Crystal & System & Method & Remark & Result \\
\hline
gas-phase reaction Nb(NtBu)H3 → Nb(NtBu)H2 + H & - & a collision-limit estimate on ωB97M(2)//PBE0-D3(BJ) & not checked against measurements & log10 of the upper limit to the high-pressure-limit rate constant (s⁻¹) at 200 °C -16.0; log10 of the upper limit to the high-pressure-limit rate constant (s⁻¹) at 300 °C -10.2; log10 of the upper limit to the high-pressure-limit rate constant (s⁻¹) at 400 °C -6.1 \\
gas-phase reaction Al(acac)3 → Al(acac)2 + acac & acac: acetylacetonato & a collision-limit estimate on ωB97M-V//PBE0-D3(BJ) & not checked against measurements; the program warned about an electronic state & log10 of the upper limit to the high-pressure-limit rate constant (s⁻¹) at 200 °C -30.6; log10 of the upper limit to the high-pressure-limit rate constant (s⁻¹) at 300 °C -21.5; log10 of the upper limit to the high-pressure-limit rate constant (s⁻¹) at 400 °C -15.1 \\
gas-phase reaction Mn(MeCp)2 → Mn(MeCp) + MeCp & - & a collision-limit estimate on r²SCAN-D4//PBE0-D3(BJ) & not checked against measurements; a ground state's spin is unsure & log10 of the upper limit to the high-pressure-limit rate constant (s⁻¹) at 200 °C -9.9; log10 of the upper limit to the high-pressure-limit rate constant (s⁻¹) at 300 °C -4.3; log10 of the upper limit to the high-pressure-limit rate constant (s⁻¹) at 400 °C -0.4 \\
the gas-phase reaction CuCp(py) → CuCp + pyridine & py: pyridine & a collision-limit estimate on ωB97M-V//PBE0-D3(BJ) & not checked against measurements; unsure, as CCSD(T) disagrees & log10 of the upper limit to the high-pressure-limit rate constant (s⁻¹) at 200 °C 0.4; log10 of the upper limit to the high-pressure-limit rate constant (s⁻¹) at 300 °C 3.3; log10 of the upper limit to the high-pressure-limit rate constant (s⁻¹) at 400 °C 5.3 \\
gas-phase reaction SiCl3(dmp) → SiCl3 + dmp & dmp: 3-dimethylaminopropyl & a collision-limit estimate on ωB97M(2)//PBE0-D3(BJ) & not checked against measurements & log10 of the upper limit to the high-pressure-limit rate constant (s⁻¹) at 200 °C -22.6; log10 of the upper limit to the high-pressure-limit rate constant (s⁻¹) at 300 °C -15.0; log10 of the upper limit to the high-pressure-limit rate constant (s⁻¹) at 400 °C -9.6 \\
the gas-phase reaction SnF3 → SnF2 + F & - & a collision-limit estimate on CCSD(T)//PBE0-D3(BJ) & not checked against measurements & log10 of the upper limit to the high-pressure-limit rate constant (s⁻¹) at 200 °C -10.1; log10 of the upper limit to the high-pressure-limit rate constant (s⁻¹) at 300 °C -5.4; log10 of the upper limit to the high-pressure-limit rate constant (s⁻¹) at 400 °C -2.2 \\
gas-phase reaction SeMe(NCO) → SeMe + NCO & - & a collision-limit estimate on PBE0-D3(BJ) & not checked against measurements & log10 of the upper limit to the high-pressure-limit rate constant (s⁻¹) at 200 °C -10.7; log10 of the upper limit to the high-pressure-limit rate constant (s⁻¹) at 300 °C -5.8; log10 of the upper limit to the high-pressure-limit rate constant (s⁻¹) at 400 °C -2.3 \\
gas-phase reaction ZnMe(OtBu) → Zn(OtBu) + Me & - & a collision-limit estimate on CCSD(T)//PBE0-D3(BJ) & not checked against measurements & log10 of the upper limit to the high-pressure-limit rate constant (s⁻¹) at 200 °C -18.0; log10 of the upper limit to the high-pressure-limit rate constant (s⁻¹) at 300 °C -11.8; log10 of the upper limit to the high-pressure-limit rate constant (s⁻¹) at 400 °C -7.4 \\
gas-phase reaction GeH3F → GeH3 + F & - & a collision-limit estimate on r²SCAN-D4//PBE0-D3(BJ) & not checked against measurements & log10 of the upper limit to the high-pressure-limit rate constant (s⁻¹) at 200 °C -39.5; log10 of the upper limit to the high-pressure-limit rate constant (s⁻¹) at 300 °C -29.7; log10 of the upper limit to the high-pressure-limit rate constant (s⁻¹) at 400 °C -22.7 \\
gas-phase reaction V(NHtBu)4 → V(NHtBu)3 + NHtBu & - & a collision-limit estimate on PBE0-D3(BJ) & not checked against measurements & log10 of the upper limit to the high-pressure-limit rate constant (s⁻¹) at 200 °C -11.3; log10 of the upper limit to the high-pressure-limit rate constant (s⁻¹) at 300 °C -5.7; log10 of the upper limit to the high-pressure-limit rate constant (s⁻¹) at 400 °C -1.7 \\
the gas-phase reaction AlMe2I → AlMeI + Me & - & a collision-limit estimate on PBE0-D3(BJ) & not checked against measurements & log10 of the upper limit to the high-pressure-limit rate constant (s⁻¹) at 200 °C -18.1; log10 of the upper limit to the high-pressure-limit rate constant (s⁻¹) at 300 °C -11.8; log10 of the upper limit to the high-pressure-limit rate constant (s⁻¹) at 400 °C -7.4 \\
the gas-phase reaction W(tBu)Cl5 → WCl5 + tBu & - & a collision-limit estimate on ωB97M(2)//PBE0-D3(BJ) & not checked against measurements; spin-orbit coupling is treated only roughly & log10 of the upper limit to the high-pressure-limit rate constant (s⁻¹) at 200 °C 12.1 \\
the gas-phase reaction WCl5(OH2) → WCl5 + H2O & - & a collision-limit estimate on CCSD(T)//PBE0-D3(BJ) & not checked against measurements; spin-orbit coupling is treated only roughly & log10 of the upper limit to the high-pressure-limit rate constant (s⁻¹) at 200 °C 10.0; log10 of the upper limit to the high-pressure-limit rate constant (s⁻¹) at 300 °C 11.0; log10 of the upper limit to the high-pressure-limit rate constant (s⁻¹) at 400 °C 11.8 \\
gas-phase reaction [Y(nPr)3]2 → 2 Y(nPr)3 & - & a collision-limit estimate on ωB97M(2)//PBE0-D3(BJ) & not checked against measurements & log10 of the upper limit to the high-pressure-limit rate constant (s⁻¹) at 200 °C -3.3; log10 of the upper limit to the high-pressure-limit rate constant (s⁻¹) at 300 °C 0.6; log10 of the upper limit to the high-pressure-limit rate constant (s⁻¹) at 400 °C 3.4 \\
gas-phase reaction Re(CF3)(CO)5 → Re(CO)5 + CF3 & - & a collision-limit estimate on CCSD(T)//PBE0-D3(BJ) & not checked against measurements & log10 of the upper limit to the high-pressure-limit rate constant (s⁻¹) at 200 °C -13.6; log10 of the upper limit to the high-pressure-limit rate constant (s⁻¹) at 300 °C -8.0; log10 of the upper limit to the high-pressure-limit rate constant (s⁻¹) at 400 °C -4.0 \\
gas-phase reaction ZrBr2 → ZrBr + Br & - & a collision-limit estimate on ωB97M-V//PBE0-D3(BJ) & not checked against measurements; a ground state's spin is unsure; spin-orbit coupling is treated only roughly & log10 of the upper limit to the high-pressure-limit rate constant (s⁻¹) at 200 °C -33.7; log10 of the upper limit to the high-pressure-limit rate constant (s⁻¹) at 300 °C -25.1; log10 of the upper limit to the high-pressure-limit rate constant (s⁻¹) at 400 °C -19.0 \\
gas-phase reaction Al(NH2)3 → Al(NH2)2 + NH2 & - & a collision-limit estimate on r²SCAN-D4//PBE0-D3(BJ) & not checked against measurements; a structure keeps a stray imaginary mode & log10 of the upper limit to the high-pressure-limit rate constant (s⁻¹) at 200 °C -28.1; log10 of the upper limit to the high-pressure-limit rate constant (s⁻¹) at 300 °C -20.0; log10 of the upper limit to the high-pressure-limit rate constant (s⁻¹) at 400 °C -14.3 \\
gas-phase reaction SnH2(C2H4) → SnH2 + C2H4 & - & a collision-limit estimate on ωB97M(2)//PBE0-D3(BJ) & not checked against measurements & log10 of the upper limit to the high-pressure-limit rate constant (s⁻¹) at 200 °C 10.9; log10 of the upper limit to the high-pressure-limit rate constant (s⁻¹) at 300 °C 11.9; log10 of the upper limit to the high-pressure-limit rate constant (s⁻¹) at 400 °C 12.6 \\
gas-phase reaction HfCl3(OtBu) → HfCl2(OtBu) + Cl & - & a collision-limit estimate on ωB97M-V//PBE0-D3(BJ) & not checked against measurements & log10 of the upper limit to the high-pressure-limit rate constant (s⁻¹) at 200 °C -39.1; log10 of the upper limit to the high-pressure-limit rate constant (s⁻¹) at 300 °C -29.2; log10 of the upper limit to the high-pressure-limit rate constant (s⁻¹) at 400 °C -22.3 \\
gas-phase reaction CaEt2 → CaEt + Et & - & a collision-limit estimate on CCSD(T)//PBE0-D3(BJ) & not checked against measurements & log10 of the upper limit to the high-pressure-limit rate constant (s⁻¹) at 200 °C -1.7; log10 of the upper limit to the high-pressure-limit rate constant (s⁻¹) at 300 °C 1.8; log10 of the upper limit to the high-pressure-limit rate constant (s⁻¹) at 400 °C 4.4 \\
gas-phase reaction GeEt3 → GeEt2 + Et & - & a collision-limit estimate on PBE0-D3(BJ) & not checked against measurements & log10 of the upper limit to the high-pressure-limit rate constant (s⁻¹) at 200 °C -1.7; log10 of the upper limit to the high-pressure-limit rate constant (s⁻¹) at 300 °C 2.1; log10 of the upper limit to the high-pressure-limit rate constant (s⁻¹) at 400 °C 4.7 \\
the gas-phase reaction Cd(OiPr)2 → Cd(OiPr) + OiPr & - & a collision-limit estimate on PBE0-D3(BJ) & not checked against measurements & log10 of the upper limit to the high-pressure-limit rate constant (s⁻¹) at 200 °C -10.3; log10 of the upper limit to the high-pressure-limit rate constant (s⁻¹) at 300 °C -5.0; log10 of the upper limit to the high-pressure-limit rate constant (s⁻¹) at 400 °C -1.3 \\
the gas-phase reaction CuCp(N2) → CuCp + N2 & - & a collision-limit estimate on r²SCAN-D4//PBE0-D3(BJ) & not checked against measurements & log10 of the upper limit to the high-pressure-limit rate constant (s⁻¹) at 200 °C -0.5; log10 of the upper limit to the high-pressure-limit rate constant (s⁻¹) at 300 °C 2.6; log10 of the upper limit to the high-pressure-limit rate constant (s⁻¹) at 400 °C 4.8 \\
the gas-phase reaction ZnMe(NC4H8) → ZnMe + NC4H8 & NC4H8: pyrrolidino & a collision-limit estimate on r²SCAN-D4//PBE0-D3(BJ) & not checked against measurements & log10 of the upper limit to the high-pressure-limit rate constant (s⁻¹) at 200 °C -10.6; log10 of the upper limit to the high-pressure-limit rate constant (s⁻¹) at 300 °C -5.6; log10 of the upper limit to the high-pressure-limit rate constant (s⁻¹) at 400 °C -2.0 \\